[r²SCAN+rVV10 shifted to the HSE06 gap] TiP2S8 [P-4n2, tetragonal]: refractive index at 589 nm (across c) = 2.64, refractive index at 589 nm (along c) = 2.55
[r²SCAN+rVV10 shifted to the HSE06 gap] C16H15ClN2O6 [P-1, triclinic]: refractive index at 589 nm (at 38° from b) = 1.52, refractive index at 589 nm (at 23° from c) = 1.99, refractive index at 589 nm (at 43° from a) = 2.02
[r²SCAN shifted to the HSE06 gap] CuGaCl4 [P-42c]: refractive index at 589 nm (across c) = 1.79, refractive index at 589 nm (along c) = 1.82
[r²SCAN shifted to the HSE06 gap] Ca3Ga2Ge4O14 [C2, monoclinic]: refractive index at 589 nm (along b) = 1.79, refractive index at 589 nm (along a) = 1.79, refractive index at 589 nm (perpendicular to the ab plane) = 1.83 [measured: Ca3Ga2Ge4O14 (P321): refractive index = 1.8239 (at 589 nm, greatest principal value)]
[r²SCAN shifted to the HSE06 gap] LiMoO2(PO4) [P21/c, monoclinic]: refractive index at 589 nm (at 20° from a) = 1.85, refractive index at 589 nm (along b) = 1.90, refractive index at 589 nm (at 24° from c) = 1.99
[r²SCAN+U+rVV10 shifted to the HSE06 gap] BaMnBr4 [I41/amd, tetragonal]: refractive index at 589 nm (across c) = 1.75, refractive index at 589 nm (along c) = 1.80
[r²SCAN shifted to the HSE06 gap] NaTl3W2O8 [P-3m1, trigonal]: refractive index at 589 nm (across c) = 2.07, refractive index at 589 nm (along c) = 2.12
[r²SCAN+rVV10 shifted to the HSE06 gap] CeGdH2Cl4 [P-6m2, hexagonal]: refractive index at 589 nm (across c) = 1.87, refractive index at 589 nm (along c) = 1.76